DFT results

| compound | space group | case | functional | remark | result |
|---|---|---|---|---|---|
| CuAl3Ga2O8 | Imm2 | - | PBEsol+D3(BJ) | doubtful: the gap is so narrow that the bands may be inverted | CBM effective mass 0.37 m₀ |
| Pt4Cu | No. 87 | ε_biax = +1.6% in the (001) plane | MEAM (force field) | - | lowest optical-branch frequency at the BZ center (negative for an imaginary mode) 93.58 cm⁻¹ |